DFT results

- IrP3O9 (P-6c2, hexagonal): HSE06 hybrid DFT theoretical band gap Eg 4.2 eV
- AgBe6Au11O24 (C2/m, monoclinic): r2SCAN+rVV10 theoretical band gap Eg 1.2 eV
- VOsBe2 (I4/mmm): r2SCAN meta-GGA theoretical band gap Eg 0.0 eV
- full-Heusler Fe2TaAl, start: r²SCAN: GW (G0W0@r2SCAN) theoretical band gap Eg 0.5 eV
- RbTlPdI4 (P4/mmm, tetragonal): HSE06 hybrid DFT theoretical band gap Eg 1.6 eV
- Cs5BC5 (C2221, orthorhombic): HSE06 hybrid DFT theoretical band gap Eg 0.0 eV
- CdZn2Se3 (Cc): DD-RSH-CAM with spin-orbit coupling theoretical band gap Eg 2.5 eV
- CsMnN2 (Cmce, orthorhombic): r2SCAN meta-GGA theoretical band gap Eg 0.0 eV